Computed values

At the LDA on r2SCAN+rVV10 geometries level, a polar o-phase (Pca21) HfO2 (111) film with 10 layers of metal ions and vacuum on both sides (polar axis [001], positive face: F⁻ added, negative face: O → F, 1 each per 45 Å²) (remark: not checked against measurements) shows a surface energy (mean of both faces, relative to the crystal and free HF and H2O at 0 K) of 1.04 J/m², an energy relative to the bulk monoclinic (P21/c) phase and free HF and H2O at 0 K of 194.4 meV per cation, an energy of the crystal that it was cut from relative to the bulk monoclinic (P21/c) phase of 48.6 meV per cation, an energy change from the bare film (per pair of charges put on the faces, taking up HF and giving off H2O, negative if favorable) of -4.616 eV and a vacuum level at the polarization's positive face minus that at its negative face of 0.83 eV.
According to one-shot HSE06 on r2SCAN+rVV10 orbitals and geometries, a free-standing Hf0.5Zr0.5O2 slab (parent phase: antipolar orthorhombic Pbca, orientation: (201), cation layers: 8) (indexed with a = 10.0 Å, b = 5.2 Å, c = 5.1 Å, alternating Hf/Zr layers, coverage of 6 H2O per 75 Å² surface cell on each side) (remark: the same calculation in r2SCAN+rVV10 missed its lab check) has a surface energy (mean of both faces, relative to the crystal and free H2O at 0 K) of -0.06 J/m² and an energy change from the bare film (per H2O taken up, negative if favorable) of -1.223 eV.